Computed values

When orthorhombic FePtRuTa in Pmmm is calculated with r2SCAN meta-GGA, the average interband dielectric loss factor ε″ over the 800–2500 nm band is 26. When monoclinic Ag4MgSb in C2/m is calculated with r2SCAN meta-GGA, the single-crystal elastic constant C46 is -7.4 GPa.